First-principles data

According to r²SCAN+U, bixbyite nickelic oxide has a magnetic moment of 0.4 μB/atom.
At the DFT (r2SCAN) level, Ba2Ni5Zn12 (space group R-3m) shows an interband ε2 (3 eV) of 16 and an interband ε2 (5 eV) of 5.4.
According to DFT (r2SCAN), La8Co2N (space group C2/m, monoclinic) has an electrons per atom (filled shells, La 5d) of 2.2, a band centre from the Fermi level (filled shells, La 5d) of -1.36 eV, an electrons per atom (filled shells, La 4f) of 0.2, a band centre from the Fermi level (filled shells, La 4f) of -1.30 eV, an electrons per atom (filled shells, Co 3d) of 7.9 and a band centre from the Fermi level (filled shells, Co 3d) of -1.58 eV.
According to r²SCAN+rVV10, C9H24Ga2N2 (space group P2/c, monoclinic) has a distance to the next valence band of 0.00 eV.